DFT results

GaIn4As2Sb3 (I-4m2) by vdW-DF2 -> calculated band gap 0.00 eV
PtCoAl (No. 189) by MACE-MPA-0 (machine-learned potential) (remark: without LO-TO splitting) -> highest zone-center phonon 410 cm⁻¹
CuMn₂InTe₄ (No. 121) by GGA-PBEsol -> electron effective mass 0.65 electron masses
Li₂HgSiSe₄ (No. 121) by r²SCAN -> elastic Debye temperature 212.7 K
TiW2S8 (P-3m1), on the lattice of HfW2S8 by MS0 -> calculated smallest direct gap 0.571 eV
GaBP₂ (No. 160) by vdW-DF3-opt2 -> volume 15.9 Å³ per atom
BaHfSb₂O₈ (No. 12), biaxially strained by +0.75% in the (001) plane by GGA-PBEsol -> volume 17.0 Å³ per atom
C₃HBrTe₃ (No. 14), external pressure of 4 GPa by r2SCAN+D3(BJ) -> lattice constant a 3.947 Å, lattice constant b 11.15 Å, lattice constant c 14.43 Å, density 5.233 g/cm³, mean distance to the nearest neighbour 1.696 Å, mean distance from the Br site to its first shell of neighbours 1.918 Å
Fe₅Al (No. 12), spin-unpolarized by GGA-PBEsol -> density 7.999 g/cm³, mean distance to the nearest neighbour 2.390 Å
Hf₄FeGa (No. 124) by GGA-PBEsol -> density of states within about 0.4 eV of the Fermi level 1.151 states/eV per atom
LaYCu₂O₄ (No. 164) by WC (remark: without LO-TO splitting) -> highest zone-center phonon 715 cm⁻¹
Y4CPb2 (I4/mmm) by SevenNet-l3i5 (machine-learned potential) -> bulk modulus 64 GPa
C3H3N3S3 (P-1) by DFT-LDA -> calculated band gap 1.82 eV
TiFeCoGe (No. 216) by MACE-MPA-0 (machine-learned potential) -> shear modulus (Hill average) 90.64 GPa, Young's modulus (Hill average) 239.9 GPa, elastic constant C11 308.5 GPa, elastic constant C12 185.5 GPa, elastic constant C44 117.5 GPa, Poisson's ratio (Hill average) 0.324
MnRu₄Pb₃ (No. 139), +1.6% biaxial strain parallel to (001), zero out-of-plane strain by GGA-PBEsol -> density of states within about 0.4 eV of the Fermi level 0.687 states/eV per atom, largest spin moment on one atom 3.544 μB, energy relative to the unstrained cell 10.05 meV/atom, mean in-plane stress, positive in tension 5.790 GPa
Au₅AgP (No. 123) by WC (remark: doubtful: it includes the strain energy of another functional's geometry) -> formation energy 0.11 eV per atom